Computed values

Experimentally, ScI3 (R-3) has a formation enthalpy of -531.7 kJ/mol (298 K). With vdW-DF2, we obtain for ScI3 in R-3 (remark: doubtful: it includes the strain energy of another functional's geometry) a formation energy from the elements of -1.58 eV atom⁻¹.
Calculations on triclinic Al4B2N2As3P in P1, no. 1 with HSE06 hybrid DFT yield a formation energy from the elements of -0.54 eV atom⁻¹.
Calculations on rhombohedral Al7Cu2Hf3 in R-3m, no. 166 with BEEF-vdW (remark: doubtful: it includes the strain energy of another functional's geometry) yield a formation energy from the elements of -0.34 eV atom⁻¹.
With rSCAN, we obtain for SrPd4Ag in F-43m (remark: doubtful: it includes the strain energy of another functional's geometry) a formation energy from the elements of -0.34 eV atom⁻¹.
Calculations on orthorhombic Hg3PbSe4 in Pmn2_1, no. 31 with vdW-DF2 (remark: doubtful: it includes the strain energy of another functional's geometry) yield a formation energy from the elements of -0.19 eV atom⁻¹.
With HSE06 hybrid DFT, we obtain for cubic RhMo3 in Pm-3n, no. 223 (remark: doubtful: it includes the strain energy of another functional's geometry) a formation energy from the elements of 0.05 eV atom⁻¹.
With HSE06 hybrid DFT, we obtain for Mg2Cd3ZnTe6 in Cm (remark: doubtful: it includes the strain energy of another functional's geometry) a formation energy from the elements of -0.73 eV atom⁻¹.
Calculations on triclinic Ga2CuAgTeSe3 in P1, no. 1 with DFT (PBEsol) yield a formation energy from the elements of -0.37 eV atom⁻¹.
With DFT (PBEsol), we obtain for tetragonal BiSn2Ga2 in I4/mmm, no. 139 a formation energy from the elements of 0.06 eV atom⁻¹.
With BLYP, we obtain for monoclinic ordered Ta0.5Nb1.5O5 in Pm, no. 6 a formation energy from the elements of -2.89 eV atom⁻¹.
Calculations on tetragonal Zn2Cd3S3Te2 in I-4m2, no. 119 with DFT (PBEsol) yield a formation energy from the elements of -0.53 eV atom⁻¹.
With SevenNet-l3i5 (machine-learned potential), we obtain for trigonal Ni2TiLaGe2 in P-3m1, no. 164 a formation energy from the elements of -0.79 eV atom⁻¹.
Calculations on rhombohedral CrCsSe2 in R-3m, no. 166 with MACE-MPA-0 (machine-learned potential) yield a formation energy from the elements of -0.75 eV atom⁻¹.
Calculations on Ti4Nb3C3N4 in I4mm with vdW-DF (remark: doubtful: it includes the strain energy of another functional's geometry) yield a formation energy from the elements of -1.34 eV atom⁻¹.
Calculations on tetragonal Al2In2Ti3Hf in I4mm, no. 107 with PET-OMAD-S (machine-learned potential) yield a formation energy from the elements of -0.31 eV atom⁻¹.
As measured, CuAu (phase not stated) has a formation enthalpy of -4.46 kcal/mol (298.15 K). Calculations on tetragonal CuAu in I4_1/amd, no. 141 with PET-OMAD-S (machine-learned potential) yield a formation energy from the elements of -0.04 eV atom⁻¹.
In the lab, V3B2 (P4/mbm) shows a formation enthalpy of -303.76 kJ/mol (298 K). With PET-OMat-S (machine-learned potential), we obtain for tetragonal V3B2 in P4/mbm, no. 127 a formation energy from the elements of -0.71 eV atom⁻¹.
Calculations on rhombohedral InSb2Se in R3m, no. 160 with HSE06+D3(BJ) (remark: doubtful: it includes the strain energy of another functional's geometry) yield a formation energy from the elements of -0.20 eV atom⁻¹.
Calculations on rhombohedral AgSb3 in R-3m, no. 166 with PET-OMAD-S (machine-learned potential) yield a formation energy from the elements of 0.09 eV atom⁻¹.
Calculations on NbSeTe in R3m with MS-B86bl (remark: doubtful: it includes the strain energy of another functional's geometry) yield a formation energy from the elements of -0.62 eV atom⁻¹.
Calculations on ZnCdS2 in Pm with SCAN+rVV10 (remark: doubtful: it includes the strain energy of another functional's geometry) yield a formation energy from the elements of -0.86 eV atom⁻¹.
Calculations on orthorhombic ordered Ta0.5Nb2.5Cd2 in Cmmm, no. 65 with MS-PBEl (remark: doubtful: it includes the strain energy of another functional's geometry) yield a formation energy from the elements of 0.10 eV atom⁻¹.
With r2SCAN meta-GGA, we obtain for tetragonal CaBaSb in P4/nmm, no. 129 a formation energy from the elements of -1.01 eV atom⁻¹.
With PET-OMAD-S (machine-learned potential), we obtain for triclinic Au2C3Se3 in P-1, no. 2 a formation energy from the elements of 0.24 eV atom⁻¹.